Simulation summary

Compound  Space group  Case  Theory  Largest paramagnetic-state d-shell local moment at long times [μ_B]  Largest instantaneous d-electron local moment [μ_B]
NiGeO$_{3}$  R$\bar{3}$, #148  -  PBEsol+DMFT  1.886  1.917
W3VS4Te4  P3m1  -  PBEsol+DMFT  0.787  2.029
In$_{4}$Fe$_{3}$  C2/m, #12  -  PBEsol+DMFT  2.340  2.601
Al$_{3}$CuCo$_{3}$  R3m, #160  Hg$_{Al}$ (next to 6 Al and 6 Co), 16.7% Hg doping  PBEsol+DMFT  1.131  1.714